Simulation summary

| formula | symmetry | functional | formation energy from the elements [eV atom⁻¹] |
|---|---|---|---|
| ZnSnO3 | R3m | rev-vdW-DF2 | -1.55 |
| calcium strontium tin selenide (CaSrSn₂Se₆) | Fm-3m | r²SCAN | -0.75 |
| barium lead aluminum telluride (BaPbAl₄Te₈) | P422 | GGA-PBE | -0.66 |
| PbHgSSe | P3m1 | GGA-PBE | -0.27 |